Calculated properties

With DFT (PBE), we obtain for a neutral vacant Sb site (Va_Sb) (site 3 of 4) in trigonal Ga3PSb2 in P3m1, trigonal (36-atom host supercell, chemical potentials taken from the elemental phases) a formation energy of 2.08 eV.
Calculations on rhombohedral HfGe2N4 in R3m, rhombohedral with DFT (PBEsol) yield an atomic volume of 11.2 Å³ per atom.
Calculations on a neutral vacant Pb site (Va_Pb) (site 2 of 3) in trigonal PbSiC2 in P3m1, trigonal (36-atom host supercell, chemical potentials taken from the elemental phases) with SevenNet-l3i5 (machine-learned potential) yield a formation energy of 2.90 eV.
Calculations on Pb substituting for Ga in A15 Nb3Ga in Pm-3n (1 in 8) with DFT (PBE) (remark: doubtful: it includes the strain energy of another functional's geometry) yield a substitutional energy of 1.30 eV.
With r2SCAN meta-GGA, we obtain for Ga substituting for Si in LaPt3Si in Pmm2 (1 in 6) a substitutional energy of 0.65 eV.
Calculations on neutral O at an interstitial site (O_i) in β-trisilicon tetranitride in P63/m, hexagonal (in the nitrogen-rich limit, using a cell of 28 atoms) with MACE-MPA-0 (machine-learned potential) yield a formation energy of 2.09 eV.
Calculations on CoNiGeSi in P21/m with SevenNet-0 (machine-learned potential) yield a Hill shear modulus of 32.56 GPa and an isotropic Young's modulus in the Voigt–Reuss–Hill (VRH) scheme of 90.84 GPa.
With AM05, we obtain for a neutral N vacancy (next to 1 In, 4 Sc and 1 Y) in YScInN3 in I4mm (30-atom cell) (remark: doubtful) a cell spin magnetic moment of 0.084 Bohr magnetons and a highest spin moment of any atom of 0.013 Bohr magnetons.
Calculations on orthorhombic Ca6N2AsP in Pmn21, orthorhombic with rev-vdW-DF2 yield a direction-averaged hole mass mh (harmonic mean) of 0.347 m₀.
Calculations on cubic FeSr2H6 in Fm-3m, cubic with TPSS (remark: doubtful: it includes the strain energy of another functional's geometry) yield a formation energy of -0.53 eV/atom.
With DFT (PBE), we obtain for monoclinic Nb2Ta3TiN6 in Pm, monoclinic a density of states N(E) averaged over approximately EF ± 0.4 eV of 0.285 states/eV per atom.
With DFT (PBEsol), we obtain for the (110) facet of half-Heusler NiLuSb in F-43m, cubic (4.4 Å thick) an ionisation energy of 3.57 eV.